the reaction Mo(NH2)(PF3)* → Mo(NH)(PF3)* + H* on Mo/N-terminated β-Mo2N(001); RPBE//rev-vdW-DF2 (remark: this method puts whole depositions too far uphill); Δ_rE for separately adsorbed species: 0.37 eV
ligand-exchange channel of the gas-phase RuF5 + SiH3N(CH3)2 reaction leading to Ru(N(CH3)2)F4 + SiH3F; transition-state theory with Eckart tunneling on PW6B95-D3(BJ)//ωB97X-D3(BJ) (remark: not checked against measurements; in ωB97M-V at 300 °C it's limited by collisions, so only an upper bound; needs a change of spin, so may be far slower; overstated, as the saddle lies below the reactants); log₁₀ k_∞(100 °C) on the quartet PES (k_∞ in cm³ molecule⁻¹ s⁻¹): -9.5; log₁₀ k_∞(200 °C) on the quartet PES (k_∞ in cm³ molecule⁻¹ s⁻¹): -9.5; log₁₀ k_∞(300 °C) on the quartet PES (k_∞ in cm³ molecule⁻¹ s⁻¹): -9.4; log₁₀ k_∞(400 °C) on the quartet PES (k_∞ in cm³ molecule⁻¹ s⁻¹): -9.4
RuTi in #221, antimony diffusion via vacancies, substitutional on the Ti site, paired with V_Ti; r²SCAN (remark: this method missed its lab check); activation energy of diffusion at a fixed vacancy concentration: 2.46 eV
TaAl3 in #139, D0₂₂, shear on (001) in the [010] direction under P = 4 GPa, remaining stresses relaxed, stress and strain relative to the hydrostatic reference; RPBE; shear stress based on instantaneous area at a shear strain γ of 1.4%: 1.54 GPa; shear stress based on instantaneous area at a shear strain γ of 3.5%: 3.82 GPa; shear stress based on instantaneous area at a shear strain γ of 7%: 7.43 GPa; shear stress based on instantaneous area at a shear strain γ of 10.5%: 10.7 GPa; shear stress based on instantaneous area at a shear strain γ of 14%: 13.3 GPa; shear stress based on instantaneous area at a shear strain γ of 17.5%: 15.3 GPa
O vacancy near the SiO2/4H-SiC(1-100) interface, 2-coordinated site (all Si) in amorphous SiO2, 3.1 Å away from interface 1; HSE06 (remark: one site in one model; shallow levels aren't counted); energetically favoured defect charge q throughout the energy gap of 4H-SiC: 0.00 e
Si-O scission by HF2⁻(aq) in SiH(CH3)2-OSiH3 (silylated oxide/low-k cluster model), 3 added explicit waters, c(etchant) = 1 mol/L, along the associative path; ωB97M-V/SMD//B3LYP-D4 (remark: this method missed its lab check; the change with temperature is unreliable); activation free energy at 80 °C (largest rise from the reactants or any earlier minimum): 86.0 kJ/mol; log10(k_Eyring/s⁻¹) per bond at 80 °C with 1 mol/L etchant: 0.2
(2×1)-reconstructed Si(100) surface with each dimer atom capped by one F, N atom (in C2H6N; bonded to 2 C, and to Si of the surface) of reacted Sn(NMe2)4 (split into C6H18FN3Sn (with F from the slab, with no bond to the surface) and C2H6N (on Si)), adsorbed at an areal density of 0.85/nm²; HSE06 ΔSCF on r2SCAN+rVV10 geometries (remark: its lab check passed, but had no case like this; other products may be lower); BE(N 1s) relative to E_vac of the surface prior to adsorption (single-line experimental calibration): 404.07 eV
HfZrO4 in #7, magnesium-vacancy pair (Mg_{Hf}–V_{O}), polar orthorhombic phase, Hf and Zr in alternate (001) planes, charge -1, spin 1/2, on the O site with 2 Hf and 1 Zr at a mean 2.11 Å, about C1 symmetry, nucleus: Zr with 6 O at 2.02 to 2.23 Å, with the most spin; PBEsol on HSE06 geometries; e²qQ/h (⁹¹Zr): -59.4 MHz; spin-up minus spin-down electron count in the atom's Voronoi cell: 0.270 electrons